Computed values

r2SCAN+rVV10 predicts that a vacuum-separated ZrO2 (101) slab containing 8 cation planes and constructed from the non-centrosymmetric orthorhombic structure (space group Pca2_1) (polar axis along c, 2 H2O adsorbed on each surface and 1 H⁺ transferred from the positive to the negative surface per 37 Å² cell) (remark: not checked against measurements) has a mean bond length of H2O bound to 1 cation (at the polarization's negative face) of 2.29 Å and a mean Bader charge of H2O bound to 1 cation (at the polarization's negative face) of 0.02 e.